Computed values

[r2SCAN+U] 2H-BaNiO3 (P63/mmc), (10-10) surface, no spin: ionization energy = 4.19 eV
[r2SCAN+rVV10] SiTeSe (Cc), (010) surface plane: ionization energy = 5.88 eV
[r2SCAN] YAM (Y4Al2O9), (20-1) surface plane: ionization energy = 5.39 eV
[r2SCAN] Sc2Hf3Co3Cu2Sn2Sb3 (R3m), (11-20) surface plane, nonmagnetic calculation: ionization energy = 4.15 eV
[r2SCAN] NbWO4 (Pbcn), (111) surface plane: ionization energy = 4.34 eV
[r2SCAN] BeMoN2 (P6_3mc), (10-10) surface plane: ionization energy = 3.91 eV
[r2SCAN] Eu2B2O5 (P2_1/c), (001) surface plane: ionization energy = 1.56 eV
[r2SCAN] Sr2CaSc2O6 (I4/mmm), (001) surface plane: ionization energy = 4.18 eV
[r2SCAN+rVV10] CsYTe4 (P4/nbm), (001) surface plane: ionization energy = 1.15 eV
[r2SCAN] TlScS2 (R-3m), (0001) surface plane: ionization energy = 4.27 eV
[r2SCAN] K2As3 (Fddd), (101) surface plane: ionization energy = 3.26 eV
[r2SCAN] AlP (Pbam), (010) surface: ionization energy = 5.26 eV
[r2SCAN+rVV10] Ca5SnTe6 (P-3m1), (0001) surface plane: ionization energy = 4.95 eV
[r2SCAN] In3GaO6 (R-3), (21-31) surface plane: ionization energy = 6.20 eV
[r2SCAN+rVV10] SiTeS (I2_12_12_1), (100) surface plane: ionization energy = 5.42 eV
[r2SCAN+rVV10] Cs2ZnSe2 (I4/mmm), (001) surface plane: ionization energy = 4.02 eV
[r2SCAN+rVV10] BaAg2O2 (I41/amd), (100) surface: ionization energy = 4.12 eV
[r2SCAN] CsCuHfSe3 (Cmcm), (010) surface plane: ionization energy = 1.45 eV
[r2SCAN+U] CuBe4AlO6 (P63/mmc), (10-10) surface: ionization energy = 4.19 eV
[r2SCAN+rVV10] CsBiO2 (C2/c), (010) surface plane: ionization energy = 3.77 eV
[r2SCAN+rVV10] GeSeS (I2_12_12_1), (100) surface plane: ionization energy = 6.07 eV
[r2SCAN] CaFe2O4-type SrIn2O4, (100) surface plane: ionization energy = 3.43 eV
[r2SCAN] La2AlRhO6 (Pmc2_1), (010) surface plane: ionization energy = 4.78 eV
[r2SCAN] Sr(NO3)2 (Pa-3), (111) surface plane: ionization energy = 7.96 eV
[r2SCAN+rVV10] Bi2Si3S9 (P63/m), (0001) surface: ionization energy = 5.47 eV
[r2SCAN] Li3Ga3N4 (R3m), (11-20) surface plane: ionization energy = 4.22 eV
[r2SCAN] KBiO3 (P6_322), (0001) surface plane: ionization energy = 4.68 eV
[r2SCAN] Ba2V2Te2O11 (P21/m), (012) surface: ionization energy = 6.97 eV
[r2SCAN+rVV10] Na6HgTe3 (I4/mmm), (103) surface plane: ionization energy = 3.79 eV
[r2SCAN+rVV10] BaBe2As2 (I4/mmm), (103) surface: ionization energy = 3.84 eV
[r2SCAN] Cd3(CO3)2 (R-3c), (10-14) surface plane: ionization energy = 5.81 eV
[r2SCAN+rVV10] Rb5Ce2GdS8 (C2/m), (261) surface: ionization energy = 4.19 eV